Computed values

optPBE-vdW run on K4Pd2S3O3 (Cm) finished: K2PdO3–K2PdS3 mixing energy (C2/m endmembers as reference) = 78.25 meV atom⁻¹